First-principles data

Task: estimate the DFT-r2SCAN result for a neutral Ga-on-Al antisite in InGa2AlAs4 (space group I-4) (32-atom cell, from the pure elements).
Answer: ΔE$_{f}$ 0.4 eV

Task: estimate the DFT-r2SCAN result for a neutral Ni vacancy (5-fold site) in Sr2RhNi3Sb4 (space group P-4m2) (30-atom cell, from the pure elements).
Answer: ΔE$_{f}$ 0.4 eV

Q: What does DFT-r2SCAN give for a neutral In-site vacancy (VIn) (site 1 of 5) in In$_{5}$Al$_{2}$P$_{4}$Sb$_{3}$ (space group Cm) (42-atom host supercell, chemical potentials taken from the elemental phases)?
A: The ΔE$_{f}$ is 1.9 eV.

Q: What does r2SCAN+rVV10 give for a neutral O-site vacancy (VO) (site 4 of 7) in Al$_{2}$GeSiO$_{7}$ (space group Cc) (44-atom host supercell, chemical potentials taken from the elemental phases)?
A: The ΔE$_{f}$ is 5.2 eV.

Task: estimate the PET-OMat-S (machine-learned potential) result for a neutral Y-site vacancy (VY) in YCd$_{2}$SbO$_{6}$ (space group R3) (40-atom host supercell, chemical potentials taken from the elemental phases).
Answer: ΔE$_{f}$ 12.8 eV

Q: What does SOGGA give for a neutral Zn vacancy in Sr3ZnN (space group Pm-3m) (35-atom cell, from the pure elements) (remark: doubtful: it includes the strain energy of another functional's geometry)?
A: The ΔE$_{f}$ is 0.2 eV.

Q: What does r2SCAN+SOC give for a neutral Ge-site vacancy (VGe) (site 2 of 3) in Sn$_{3}$Ge$_{3}$Si$_{8}$ (space group R3m) (42-atom host supercell, chemical potentials taken from the elemental phases) (remark: doubtful: it includes the strain energy of another functional's geometry)?
A: The ΔE$_{f}$ is 1.8 eV.

Q: What does DFT-r2SCAN give for a neutral Ta-site vacancy (v$_\text{Ta}$) (site 3 of 5) in Ta$_{5}$VC$_{3}$ (space group P3m1) (36-atom host supercell, chemical potentials taken from the elemental phases)?
A: The ΔE$_{f}$ is 5.0 eV.

Q: What does r2SCAN+SOC give for a neutral interstitial B atom (B$_\text{i}$) in Zr$_{3}$IrN (space group Cmcm) (30-atom host supercell, chemical potentials taken from the elemental phases)?
A: The ΔE$_{f}$ is 0.2 eV.

Q: What does rVV10 give for a neutral Rh vacancy (next to 10 Rh and 2 V) in VRh7 (space group Fm-3m) (32-atom cell, Rh-rich) (remark: doubtful: it includes the strain energy of another functional's geometry)?
A: The ΔE$_{f}$ is 1.7 eV.

Q: What does r2SCAN+D3(BJ) give for a neutral Se-site vacancy (VSe) (next to 1 Hf and 2 Sn) in HfSn$_{3}$S$_{5}$Se$_{3}$ (space group Pm) (36-atom host supercell, chemical potentials taken from the elemental phases)?
A: The ΔE$_{f}$ is 2.1 eV.

Q: What does DFT-PBEsol give for a neutral Cu-on-Ge antisite (CuGe) (site 1 of 3) in Ca$_{2}$Cu$_{3}$AlGe$_{4}$ (space group P-4m2) (30-atom host supercell, chemical potentials taken from the elemental phases)?
A: The ΔE$_{f}$ is 0.5 eV.